Calculated properties

decomposition of surface-bound SiBr2CH3 to surface-bound SiBrCH3 and Br on Si-terminated ZrSi2(021) (c < a < b); RPBE//rev-vdW-DF2 (remark: the saddle has no imaginary mode on a rigid slab; further bonds break past the saddle); activation energy from the adsorbed reactant: 0.40 eV
indium zinc oxide (amorphous, 5 In per 1 Zn), O atom (neighbours In at 1.99 Å (which has 4 O), In at 2.15 Å (5 O), In at 2.21 Å (5 O); 1.94 Å from the defect) at an O vacancy (charge +2; the missing O was bonded to 3 In; nearest metals In at 1.9 Å, In at 2.0 Å, In at 2.2 Å, In at 3.7 Å and In at 3.9 Å); r²SCAN with a full core hole (remark: such values missed their lab check; a learned potential made the glass); oxygen K-edge absorption threshold shift ΔE relative to the same atom in the absence of the defect: -1.05 eV; O K-edge XAS centroid shift vs. the same atom in the defect-free structure: -0.33 eV
the gas-phase ion-pair formation e⁻ + Hf(OMe)4(PMe3) → Hf(OMe)3(PMe3)⁺ + OCH3⁻ + e⁻; ωB97M-V//ωB97X-D3(BJ) (remark: not checked against measurements); thermodynamic threshold (T = 0 K): 7.45 eV
the second intermediate in the aqueous cleavage of the Si-Si bond of Si(SiH3)2(OH)-SiH3 (a cluster model of silicon) by OH⁻, no further explicit waters, etchant at 1 mol/L, associative path; at this point: with the bond broken and a new group on the center; B3LYP-D4/C-PCM; silicon–silicon separation along the bond to the leaving group: 4.061 Å
indium gallium oxide (amorphous, 1 In per 2 Ga), O atom (bonded to 1 In and 2 Ga; to 2 In and 1 Ga without the defect; 3.35 Å from the defect) at interstitial H (charge -1; as a hydroxyl; nearest metals Ga at 2.5 Å, In at 2.7 Å, Ga at 3.1 Å, In at 3.2 Å and Ga at 3.2 Å); HSE06 on r²SCAN geometries (remark: such values missed their lab check; a learned potential made the glass; the structure isn't a minimum in HSE06; metals trap two of the electrons, and in HSE06 such forms are almost never as stable as charge +1; includes a lasting rearrangement of the glass); ¹⁷O C_Q: 5.55 MHz
La in place of Hf at the 180° domain wall on (010) in polar orthorhombic (Pca21) HfO2, with the tetragonal pattern kept and the polar layers in register, at -2% biaxial strain across the polar axis, charge -1, defect at (0, 0, 0) of the non-polar parent's cell, one defect per 52 Å² of wall, wall moving with oxygen staying in its cation tetrahedron; r²SCAN on r²SCAN+rVV10 geometries (remark: not checked against measurements); total barrier to moving the same area of domain wall with no defect present: 0.190 eV
indium gallium oxide (amorphous, 3 In per 1 Ga), In atom (bonded to 5 O; 3.57 Å from the defect) at interstitial H (charge -1; as a hydroxyl; nearest metals Ga at 2.4 Å, In at 2.6 Å, In at 2.7 Å, In at 2.8 Å and In at 2.9 Å); DFT-r2SCAN (remark: such values missed their lab check, which had only other elements; a learned potential made the glass; metals trap two of the electrons, and in HSE06 such forms are almost never as stable as charge +1; includes a lasting rearrangement of the glass); QCC C_Q for In-115: 315 MHz; quadrupolar asymmetry: 0.61
rutile GeO2, clean (110) surface, ordered monolayer of the thiol C10H5F17S (R-SH → RS* + H*, R = 1H,1H,2H,2H-perfluorodecyl, H* on a surface anion), surface density 3.74 molecules per nm², 2 in each cell; rev-vdW-DF2 (remark: sensitive to the slab's thickness); count of tail torsion angles in the gauche state: 1 per cell; average number of bonds formed with the substrate: 1 per molecule; mean bond length between adsorbate S and surface Ge: 2.35 Å
non-crystalline In2O3, O atom (bonded to 3 In; 3.08 Å from the defect) at an O vacancy with one H 3.3 Å away (charge -1; as H on metal; the missing O was bonded to 3 In; the metals nearest to the vacant site are In at 1.4 Å, In at 1.9 Å, In at 2.3 Å, In at 3.1 Å and In at 3.8 Å); HSE06 on r²SCAN geometries (remark: such values missed their lab check; a learned potential made the glass; metals trap two of the electrons, and in HSE06 such forms are almost never as stable as charge +1); ¹⁷O C_Q: 4.06 MHz
(001)-oriented SnF4 surface, ligand transfer F* + Ga(CH3)3 → CH3* + GaF(CH3)2, which hands CH3 to a top Sn atom (originally bonded to 6 F), 1.65 nm² surface cell; transition-state theory on r²SCAN+rVV10 (remark: this method missed its lab check on barriers; its electronic state is in doubt); log10 of the unimolecular rate constant in s⁻¹ at 150 °C, adsorbed state to transition state: 6.2; log10 of the unimolecular rate constant in s⁻¹ at 250 °C, adsorbed state to transition state: 7.2; log10 of the unimolecular rate constant in s⁻¹ at 350 °C, adsorbed state to transition state: 7.9
aluminum nitride (space group P6_3mc, no. 186), mode I cleavage on (11-22), wurtzite, interlocking corrugated cut (0.31 Å interlock), Al termination facing N termination; DFT-r2SCAN (remark: this cut was chosen for its relaxed work, and a flat one may break fewer bonds; on a k-mesh that may miss the band edges); calculated band gap at a rigid opening of 1.05 Å: 2.22 eV; calculated band gap at a rigid opening of 1.4 Å: 1.27 eV; calculated band gap at a rigid opening of 1.9 Å: 0.40 eV; calculated band gap at a rigid opening of 2.6 Å: 0.04 eV; calculated band gap at a rigid opening of 3.6 Å: 0.00 eV
neutral Lu atom interacting with a second neutral Lu atom in vacuum, lowest-lying state found, measured from the free-atom dissociation limit; scalar-relativistic CCSD(T) (remark: not checked against measurements); potential energy of interaction with the atoms 1.8 Å apart: 8.183 eV; potential energy of interaction with the atoms 2 Å apart: 3.581 eV; potential energy of interaction with the atoms 2.2 Å apart: 1.349 eV; potential energy of interaction with the atoms 2.4 Å apart: 0.146 eV; potential energy of interaction with the atoms 2.6 Å apart: -1.004 eV
HfZrO4 (space group Pc), N on O's site next to Sc on Hf's site, polar orthorhombic phase, Hf and Zr in alternate (001) planes, charge 0, on the O site with 2 Hf at 2.04 to 2.13 Å and 1 Zr at 2.17 Å, atom: Sc with 6 O at 2.02 to 2.26 Å and 1 N at 2.21 Å, part of the defect; DFT-r2SCAN; net Bader charge on Sc in the ground state: 2.06 e
indium phosphide (space group F-43m, no. 216), Li interstitial at the perfect screw (0°) dislocation, Burgers vector 1/2⟨110⟩, line along ⟨110⟩, core structure: glide set, reconstructed with a double period, one defect per 16.7 Å of line; DFT-r2SCAN (remark: this method missed its lab check in Si); binding energy to the dislocation (positive = attractive) at a Fermi level 0.25 eV above the VBM: 0.28 eV; binding energy to the dislocation (positive = attractive) at a Fermi level 0.93 eV above the VBM: 0.52 eV
ordered Mg0.5Zn0.5Se (space group P-4m2, no. 115), As_Se, ordered phase of the alloy; r²SCAN+rVV10 (remark: the spin is unsure); number of unpaired spins in charge state +4: 1; number of unpaired spins in charge state +2: 1; number of unpaired spins in charge state 0: 1; number of unpaired spins in charge state -1: 0.0; As local moment for q = +4 (PAW sphere): 0.34 μ_B; As local moment for q = +2 (PAW sphere): 0.33 μ_B
N_O-H complex near the a-SiO2/a-InGaZnO4 interface, depth in a-InGaZnO4 = 3.0 Å, relative to interface 1; TASK (remark: one site in one model; a metastable level in HSE06; the glass itself may hold the carrier; the passivant doesn't stay bonded at the defect; includes a wider rearrangement of the stack; an unsure charge correction; the same calculation in HSE06 missed its lab check); E(+6/+5) − EV, with EV of amorphous InGaZnO4: 1.82 eV